Simulation summary

crystal	symmetry	system	functional	calculated band gap Eg [eV]
scandium carbide (Sc2C)	P-3m1, #164	(11-20)-oriented surface, 8.2 Å film	HSE06 hybrid DFT	0.00
MgPtPd4	Cmmm	(100) surface, 7.8 Å film	HSE06 hybrid DFT	0.00
Ta2PtPd4 intermetallic	C2/m, #12	(100)-oriented surface, 4.4 Å film	r²SCAN+rVV10+SOC	0.00
barium nickel germanide (BaNi2Ge)	R-3m, #166	-	TASK	0.00